## ordered PtS₀.₂Se₁.₈ (#156)
r²SCAN results
density of states within about 0.4 eV of the Fermi level: 0.203 states/eV per atom

## ScAgGa (P-62m)
r²SCAN results
volume: 18 Å³ per atom

## C₂CsI₃N₂ (#59), phosphorus dopant on a nitrogen site, 1 out of 8
HSE results
computed widest gap near the Fermi level: 4.040 eV
computed gap between filled and empty levels: 4.040 eV

## MgLaZn2In (I-4m2), (100) surface, 4.4 Å film
r2SCAN+D4+SOC results
surface energy: 1.1 J/m²

## Cd₄MgS₆Zn (#1)
HSE results
energy of formation: -0.9 eV per atom

## CrAu8Ag2 (P-1), (100) surface, 9.8 Å film
r²SCAN results
remark: not the ground state
mean distance to the nearest neighbour: 2.786 Å
distance between the film's outermost nuclei: 8.927 Å
shortest distance between two atoms: 2.712 Å

## InPtZr (#216), neutral platinum monovacancy, 24 atoms per supercell
HSE results
density of states within about 0.4 eV of the Fermi level: 0.857 states/eV per atom

## TiNi2Al5 (I4/mmm), (100) surface, 5.9 Å film
PET-OMat-S (machine-learned potential) results
surface energy: 1.7 J/m²

## AuCa₆Zn₅ (#65)
r²SCAN results
energy of formation: -0.3 eV per atom

## ordered Cs₀.₂₅Rb₀.₂₅K₀.₅SrBi (#107)
PBEsol0 results
computed band gap: 1.6 eV

## Sn2S3Te (C2/m), sheet, 1 layer
HSE06+D3 results
computed smallest direct gap: 1.349 eV

## La₂N₃OTa(100) slab (#71), film 9.9 angstroms in thickness
HSE results
mean distance to the nearest neighbour: 2.135 Å
distance between the film's outermost nuclei: 8.341 Å
shortest distance between two atoms: 1.948 Å

## ordered W₀.₅Mo₀.₅S₀.₅Te₁.₅ (#11), freestanding sheet, 1-layer slab
r2SCAN+rVV10 results
energy of formation: -0.3 eV per atom

## SrPdIn4 (P21/m), Au substituting for Pd, 1 in 4
r²SCAN results
lattice constant a: 4.594 Å
lattice constant b: 7.589 Å
lattice constant c: 8.878 Å
mean distance from the doped site to its 7 nearest neighbours: 2.850 Å
change in volume per atom: 0.764 %

## LaRh₂Ti₂ (#139)
HSE results
density of states within about 0.4 eV of the Fermi level: 0.733 states/eV per atom

## Ag₁₂CuIn₃ (#123), neutral silver monovacancy (site 4 of 5), 32-site supercell, all Δμ = 0 relative to the elemental phases
PET-OMat-S (machine-learned potential) results
defect formation energy: 0.6 eV